Formula; Space group; Case; Method; Surface energy per unit area [J m⁻²]
Hf3MnFe8; R3m; (11-20) surface; r²SCAN; 2.55